Simulation summary

Formula; Symmetry; System; Theory; Result
Co₂PdNi₂; No. 139; -; MACE-MPA-0 (machine-learned potential); "stiffness matrix element C44 131.0 GPa; VRH Poisson's ratio 0.289; longitudinal wave velocity of the polycrystalline aggregate 5.883 km/s; transverse elastic wave velocity in the polycrystal 3.203 km/s; Debye temperature (elastic) 465.5 K"
SrPb3O4; Pm-3m; -; r2SCAN; "crystallographic density D_x 9.136 g cm⁻³; ⟨d_NN⟩ 2.600 angstrom; lattice parameter along the a axis 5.199 angstrom; average distance between Sr and its 6 nearest neighbours 2.600 angstrom; average distance between Pb and its 6 nearest neighbours 2.600 angstrom"
Rb₈Na₄Bi₃As; No. 44; -; HSE06; computed energy gap 0.40 eV
Ca₈AuBi₅; No. 82; -; PBEsol; "arithmetic mean of the Voigt and Reuss shear moduli 18.45 GPa; Hill-averaged Young's modulus 47.48 GPa; stiffness matrix element C11 75.29 GPa; stiffness matrix element C12 17.55 GPa"
HfNbWC3; P3m1; (11-20) surface, 9.5 Å film; PBEsol; average DOS within approximately ±0.2 eV of the Fermi level 0.388 states/eV per atom
Cd₃S₂Se; No. 15; -; PET-OMAD-S+D3(BJ) (machine-learned potential); volume per atom 19.9 A^3/atom
Sr₃CaAl₈; No. 156; Sr-site La (La_Sr) (next to 12 Al and 4 Sr), 1 in 9; r2SCAN; average DOS within approximately ±0.4 eV of the Fermi level 0.457 states/eV per atom
Ba₄CuAgAu₂O₈; No. 139; -; r2SCAN; "crystallographic density D_x 7.345 g cm⁻³; ⟨d_NN⟩ 2.155 angstrom; lattice parameter along the a axis 5.548 angstrom; c-axis lattice parameter 18.26 angstrom; average distance between Cu and its 4 nearest neighbours 1.874 angstrom; average distance between Ag and its 4 nearest neighbours 2.049 angstrom"